DFT results

Within transition-state theory on HSE06//r²SCAN+rVV10 with r²SCAN+rVV10's prefactor, Cl₁ on bare wurtzite ZnO(10-10) (remark: the same calculation in r2SCAN+rVV10 missed its lab check on barriers; the program warned about an electronic state) is found to have a per-path rate constant for hopping in the direction with the second-lowest barrier at 25 °C of 1.8e+07 s⁻¹, a per-path rate constant for hopping in the direction with the second-lowest barrier at 100 °C of 2.7e+08 s⁻¹, a per-path rate constant for hopping in the direction with the second-lowest barrier at 250 °C of 5.9e+09 s⁻¹ and a per-path rate constant for hopping in the direction with the second-lowest barrier at 400 °C of 3.3e+10 s⁻¹.
an isolated Bi adatom on Mo(211) was studied in transition-state theory on RPBE with r²SCAN+rVV10's prefactor (remark: the same calculation in r2SCAN+rVV10 missed its lab check on barriers), where its per-path rate constant for hopping in the direction with the second-lowest barrier at 25 °C equals 3e-09 s⁻¹, its per-path rate constant for hopping in the direction with the second-lowest barrier at 100 °C equals 4.2e-05 s⁻¹, its per-path rate constant for hopping in the direction with the second-lowest barrier at 250 °C equals 2.3 s⁻¹ and its per-path rate constant for hopping in the direction with the second-lowest barrier at 400 °C equals 950 s⁻¹.
an individual Mg atom on an uncovered GaAs(110) substrate was studied in transition-state theory on HSE06//r²SCAN+rVV10 with r²SCAN+rVV10's prefactor (remark: the same calculation in r2SCAN+rVV10 missed its lab check on barriers), where its per-path rate constant for hopping in the direction with the second-lowest barrier at 25 °C equals 3.3e-10 s⁻¹, its per-path rate constant for hopping in the direction with the second-lowest barrier at 100 °C equals 9.5e-06 s⁻¹, its per-path rate constant for hopping in the direction with the second-lowest barrier at 250 °C equals 1.2 s⁻¹ and its per-path rate constant for hopping in the direction with the second-lowest barrier at 400 °C equals 760 s⁻¹.
Within transition-state theory on r²SCAN+rVV10, an individual Nb atom on an uncovered NiAl(110) substrate (remark: this method missed its lab check on barriers) is found to have a per-path rate constant for hopping in the direction with the second-lowest barrier at 25 °C of 0.19 s⁻¹, a per-path rate constant for hopping in the direction with the second-lowest barrier at 100 °C of 96 s⁻¹, a per-path rate constant for hopping in the direction with the second-lowest barrier at 250 °C of 120000 s⁻¹ and a per-path rate constant for hopping in the direction with the second-lowest barrier at 400 °C of 6e+06 s⁻¹.
Within transition-state theory on r²SCAN+rVV10, a single Ti atom adsorbed on the Cu(110) surface at a biaxial tensile strain of 3% (remark: not checked against measurements; the adatom is metastable, as it's lower once it enters or rearranges the surface) is found to have a per-path rate constant for hopping in the direction with the second-lowest barrier at 25 °C of 2.7e-12 s⁻¹, a per-path rate constant for hopping in the direction with the second-lowest barrier at 100 °C of 1.9e-07 s⁻¹, a per-path rate constant for hopping in the direction with the second-lowest barrier at 250 °C of 0.061 s⁻¹ and a per-path rate constant for hopping in the direction with the second-lowest barrier at 400 °C of 69 s⁻¹.